Q: What does r2SCAN + harmonic transition-state theory give for a regular O atom near the interface of Al2O3 on cation-terminated In0.5Ga0.5As(001) (0.6 Å into the amorphous Al2O3 from interface 2, the lower cation-terminated (001) face of In0.5Ga0.5As against Al2O3, total charge +1, reaction: H in a bond of the channel → H on the interface's O) (remark: one path at one site in one model; the bonds that change differ from those named; only H's modes are counted; no tunnelling; not checked against measurements)?
A: The kinetic isotope effect on the forward rate, hydrogen over deuterium (at 125 °C) is 2.3, the kinetic isotope effect on the forward rate, hydrogen over deuterium (at 400 °C) is 1.8, the kinetic isotope effect on the reverse rate, hydrogen over deuterium (at 125 °C) is 5.6 and the kinetic isotope effect on the reverse rate, hydrogen over deuterium (at 400 °C) is 2.9.

Task: estimate the HSE06 on r2SCAN geometries result for a Zn atom (bonded to 5 O; 3.48 Å from the defect) at an O vacancy (charge +2; the missing O was bonded to 2 In and 2 Zn; nearest metals In at 1.8 Å, Zn at 2.2 Å, Zn at 2.5 Å, In at 2.9 Å and Zn at 3.2 Å) in amorphous In-Zn-O with In:Zn = 1:5 (remark: such values missed their lab check; a learned potential made the glass).
Answer: quadrupole coupling C_Q of ⁶⁷Zn -22.4 MHz

Task: estimate the DD-r2SCAN result for a Ti-for-Hf substitution paired with a N-for-O substitution in ferroelectric orthorhombic HfO2 (lowest-energy structure taken separately for each charge) (remark: not checked against measurements).
Answer: lowest principal value of the elastic dipole (positive if it expands the crystal) (charge +3, Fermi level at the valence band top) -5.6 eV, middle principal value of the elastic dipole (positive if it expands the crystal) (charge +3, Fermi level at the valence band top) -0.4 eV and highest principal value of the elastic dipole (positive if it expands the crystal) (charge +3, Fermi level at the valence band top) 9.1 eV

Task: estimate the hybrid DFT (HSE06) result for the nitrogen-on-oxygen substitutional defect in InGaZnO4 (amorphous, low density, 4.75 g/cm³) (O site originally coordinated by Zn (2.06 Å) and two In (2.07 and 2.09 Å)) (remark: a learned potential made the glass; not checked against measurements, and a related check on crystals missed; one site in one model).
Answer: transition level above valence band (+1/-1) 1.38 eV